First-principles data

[DFT-r2SCAN] Sr32Ge8N31H (space group No. 1), (1 0 0) face (remark: may be polar): specific surface energy = 0.84 J m⁻²
[DFT-r2SCAN] IrPd3Te4 (space group No. 164): mean atomic volume = 21.5 Å³ per atom
[r2SCAN+rVV10] Hf3Sc2N6 (space group No. 166): ΔHf = -1.86 eV/atom
[DFT-HSE06] AcCu7In6O14 (space group R-3): ΔHf = -1.34 eV/atom
[DFT-HSE06] In3CdMgCu3Si4S16 (space group No. 81): calculated energy gap including spin-orbit interaction = 2.73 eV
[r2SCAN+rVV10] Bi5Te7 (space group No. 12), no spin: mean atomic volume = 42.0 Å³ per atom
[DFT-r2SCAN] HgCaRb2F6 (space group No. 146): shear modulus μ = 10 GPa, Young's modulus (Y) = 28 GPa
[r2SCAN+rVV10] N3S3F3 (space group R-3): hole polaron level above the VBM = 1.30 eV, energy gain upon hole self-trapping = 0.44 eV
[r2SCAN+rVV10] BeCu2SiTe4 (space group No. 7): density = 5.65 g/cc, energy above the lowest-energy combination of other phases = 13 meV per atom, E_coh per atom = 3.54 eV/atom
[DFT-r2SCAN] Hf8SmCaC3N7 (space group No. 10) (remark: 4f levels left out): calculated band gap = 0.00 eV
[DFT-r2SCAN] blue gold (In2Au), interstitial hydrogen (H_i): lattice volume expansion due to a single hydrogen interstitial = 10.0 Å^3, change in total magnetization of the cell upon insertion of one H atom = 0.00 Bohr magnetons
[r2SCAN+rVV10] HgU2O16Se3 (space group No. 2): shear modulus μ = 18 GPa, Young's modulus (Y) = 45 GPa
[r2SCAN+rVV10] SnLa2O (space group No. 129): calculated band gap = 0.00 eV
[r2SCAN+rVV10] ThCa2N2 (space group No. 166): mean atomic volume = 21.0 Å³ per atom
[rev-vdW-DF2] Y3C4I2 (space group No. 13): magnetic moment per atom = 0.00 μB/atom
[band alignment in G0W0 (on r2SCAN's bands)] La2CsPS2 (space group No. 166), (0001) face: quasiparticle ionisation energy (IE) from G_0W_0 = 1.73 eV, G0W0 electron affinity of the most stable surface = 0.48 eV
[RPBE] Co3LiO6 (space group No. 12), (1 0 -1) face (remark: relaxed again to a c axis 6% longer than its try's): Ead of O using RPBE = 2.77 eV, Ead of Cl using RPBE = 0.62 eV, difference in energy of adsorption (O minus Cl) at the GGA-RPBE level = 2.15 eV
[DFT-r2SCAN] RaSmCdPSe2 (space group Cmcm) (remark: 4f levels left out): calculated band gap = 1.12 eV
[r2SCAN+rVV10] Hf3Sc4S12 (space group No. 12): bulk modulus B = 42 GPa
[r2SCAN+rVV10] NbTe2 (space group P63/mmc) (remark: the magnetic order is undecided): magnetic moment per atom = 0.30 μB/atom
[r2SCAN+U+rVV10] MnH4P2O8 (space group No. 15): bulk modulus B = 42 GPa
[the study of a defect (r2SCAN, against HSE06's band edges, with one trapped carrier's self-interaction removed)] Al2HgLi2S5 (space group No. 5), phosphorus atom occupying a sulfur lattice site (P_S): defect formation enthalpy at mid-gap EF under the growth conditions most favourable to the defect = 1.11 eV
[DFT-r2SCAN] Sn19Mn18Sc3 (space group No. 191), (0001) face: specific surface energy = 0.30 J m⁻²
[r2SCAN+rVV10] CrNiTe4 (space group No. 12): density = 6.93 g/cc, energy above the lowest-energy combination of other phases = 37 meV per atom, E_coh per atom = 3.39 eV/atom, electronic density of states at the Fermi level N(EF) = 0.37 per eV per atom